Calculated properties

DFT (r2SCAN) run on orthorhombic Fe2CoPt3 (Cmmm) finished: Fe 3d orbital occupancy per atom = 6.5, mean energy of the filled iron 3d states measured from the Fermi level = -3.36 eV, Co 3d orbital occupancy per atom = 7.6, mean energy of the filled cobalt 3d states measured from the Fermi level = -2.61 eV, Pt 5d orbital occupancy per atom = 9.0, mean energy of the filled platinum 5d states measured from the Fermi level = -3.78 eV